First-principles data

Calculations on a neutral Sr-on-Ca antisite (site 2 of 3) in SrCa5Ag6 (P2/m) (24-atom cell, from the pure elements) with OFR2 (remark: doubtful: it includes the strain energy of another functional's geometry) yield a formation energy of 0.06 eV.
Calculations on a film with its surfaces parallel to the (010) planes of Ta3Mo2Rh (about 13 Å thick ({110} on the underlying cubic axes)) with HSE06 yield a density of states within about 0.2 eV of the Fermi level of 0.545 states/eV per atom.
Calculations on Ag_{Cd} in ordered Cd0.25Zn0.75O (Pmn21, no. 31) (1 in 4) with HSE06 yield a substitution energy of 3.33 eV.
With LDA, we obtain for a (110) slab of NiAlS2 (I-42d, no. 122) (5.5 Å film) a density of states within about 0.2 eV of the Fermi level of 0.682 states/eV per atom, a spin polarisation near the Fermi level of -68.48 % and a largest spin moment on one atom of 0.704 μB.
With PBEsol, we obtain for a (001) film of Ce2S3 (about 8 Å thick, with O for the outermost S) a mean distance to the nearest neighbour of 2.497 Å, a height between the outermost atoms of 5.839 Å and a distance from a replaced site to the nearest atom of the rest of the film of 2.275 Å.
Calculations on LaRuSn (C2/m, no. 12) with HSE06 yield a calculated band gap of 0.00 eV.
Calculations on v_{Ni}^{0} in AgCuNiSn (R-3m, no. 166) (32-atom cell, from the pure elements) with SevenNet-l3i5 (machine-learned potential) yield a formation energy of -0.05 eV.
With r2SCAN, we obtain for La2PoTe (P4/mmm, no. 123) a bulk modulus of 54 GPa.
With PBEsol, we obtain for a (100) slab of La2Sc2BiSb (I4mm, no. 107) (9.0 Å film) a work function of 3.30 eV.
With N12, we obtain for Pd3PtCu4 (Im-3m, no. 229) (remark: doubtful: it includes the strain energy of another functional's geometry) a formation energy of -0.15 eV per atom.
With vdW-DF2, we obtain for a (110) slab of Y5PdAl4 (P4/mmm, no. 123) (10.0 Å film) a work function of 3.66 eV.
With r2SCAN+D3(BJ), we obtain for v_{C}^{0} (4-fold site) in ZrSiC2 (P3m1, no. 156) (36-atom cell) (remark: doubtful) a net spin moment of the cell of 0.000 μB.
With HSE06, we obtain for As substituting for Sn (8-fold site) in Sr5Sn3 (Fmmm) (1 in 12) (remark: doubtful: it includes the strain energy of another functional's geometry) a substitution energy of -0.71 eV.
With HSEsol, we obtain for a (100) slab of Pb2HfRuO6 (I4/m, no. 87) (8.5 Å film) a net magnetic moment of 0.20 μB per atom.
With LDA, we obtain for v_{Mn}^{0} in MnCr2Se4 (P-1, no. 2) (28-atom cell) (remark: doubtful: the moment doesn't fit the electron count, so bands are partly filled on this k-mesh) a net spin moment of the cell of 3.35 μB and a largest spin moment on one atom of 4.174 μB.
With r2SCAN, we obtain for Zr4RuRh (P4/mmm) a density of states within about 0.4 eV of the Fermi level of 0.814 states/eV per atom.
Calculations on a (10-10) slab of YbAuIn (P-62m, no. 189) (6.7 Å film) with HSE06 (remark: doubtful: it includes the strain energy of another functional's geometry) yield a surface energy of 0.90 J/m².
With r2SCAN, we obtain for a (001) slab of barium silicofluoride (Fm-3m, no. 225) (12.8 Å film) an ionization potential of 8.65 eV.
Calculations on an isolated sheet of Bi2PoSe2 (R3m, no. 160) (1 layer) with HSE06+D3(BJ) yield a mean electron effective mass of 0.09 electron masses.
With r2SCAN, we obtain for a (10-10) slab of MgSc2Pd3 (P-3m1, no. 164) (7.9 Å film) a surface energy of 1.40 J/m².
Calculations on F_{O} (site 2 of 6) in Hf5ZrN4O6 (Cm, no. 8) (8.33% F) with HSE06 yield a calculated widest gap near the Fermi level of 3.916 eV and a calculated gap between filled and empty levels of 0.000 eV.
Calculations on v_{Ge}^{0} (site 5 of 5) in SnGe11 (P31m, no. 157) (36-atom cell) with r2SCAN yield a mean outward shift of the defect site's first shell of neighbours of -0.181 Å and a largest shift of a host atom of 0.265 Å.
Calculations on Cs2AgCoI5Cl (Cm) with LDA (remark: doubtful: it includes the strain energy of another functional's geometry) yield an energy of mixing from Cs2AgCoCl6 and Cs2AgCoI6 in the P-3m1 structure of 4.978 meV/atom.
Calculations on a (10-10) slab of La2Sc (R32, no. 155) (7.1 Å film) with HSE06 yield a density of states within about 0.2 eV of the Fermi level of 1.249 states/eV per atom.
Calculations on a (010) slab of Fe2HfSi2 (Pbcm, no. 57) (10.4 Å film) with vdW-DF-C09 (remark: doubtful) yield a work function of 4.06 eV.
Calculations on O_{i}^{0} in Mg6RhAg2 (P-3m1, no. 164) (36-atom cell, from the pure elements) with r2SCAN yield a formation energy of -4.26 eV.
With PBEsol, we obtain for v_{Ti}^{0} in HfTi2Si2 (P4/mbm, no. 127) (30-atom cell, from the pure elements) a formation energy of 3.78 eV.
Calculations on v_{S}^{0} in Cs2Cu2SSe (Amm2, no. 38) (36-atom cell) with HSE06 yield a calculated widest gap near the Fermi level of 1.968 eV and a calculated gap between filled and empty levels of 1.968 eV.
With r2SCAN, we obtain for the (010) surface of CrPdAs (Pnma) (5.7 Å film) a surface energy of 1.25 J/m².
Calculations on Ca_{Mg}^{0} (next to 2 Ca and 10 Mg) in CaMg14Zr (P-6m2, no. 187) (32-atom cell, from the pure elements) with PBEsol yield a formation energy of 0.37 eV.
With MS1, we obtain for GeSiN2O (Cc, no. 9) (remark: doubtful: it includes the strain energy of another functional's geometry) a formation energy of -1.15 eV per atom.
With rev-vdW-DF2, we obtain for a neutral Cu interstitial in Si11C (P-4m2) (48-atom cell, Si-rich) (remark: doubtful: it includes the strain energy of another functional's geometry) a formation energy of 1.62 eV.